Calculated properties

SrCuSF (P4/nmm)
functional: r²SCAN
density: 5.01 g/cm³
energy above competing phases: -17 meV/atom
cohesive energy: 4.68 eV/atom

Ta4C2N (No. 194)
functional: r2SCAN+rVV10
density: 14.80 g/cm³
energy above competing phases: 79 meV/atom
cohesive energy: 8.51 eV/atom
states at Fermi level: 0.29 per eV per atom

CaCdZrTiO6 (No. 77)
functional: r²SCAN
density: 5.38 g/cm³
cohesive energy: 6.12 eV/atom

In3ClF2 (No. 11)
functional: r2SCAN+rVV10
density: 5.26 g/cm³
energy above competing phases: 33 meV/atom
cohesive energy: 3.40 eV/atom

La2H4Br (No. 166)
functional: r2SCAN+rVV10
density: 5.39 g/cm³
energy above competing phases: 32 meV/atom
cohesive energy: 3.78 eV/atom
states at Fermi level: 0.25 per eV per atom

Sc2NbWC3H (No. 166)
functional: r²SCAN
density: 7.37 g/cm³
energy above competing phases: -10 meV/atom
cohesive energy: 6.60 eV/atom
states at Fermi level: 0.27 per eV per atom

LaCuO3 (No. 57)
functional: r2SCAN+U
density: 5.98 g/cm³
energy above competing phases: 25 meV/atom

diamond (carbon)
functional: r²SCAN
density: 3.54 g/cm³
energy above competing phases: 113 meV/atom
cohesive energy: 7.50 eV/atom
measured: density = 3.51 g/cm³ (cubic), cohesive energy = 7.36 eV per atom (diamond)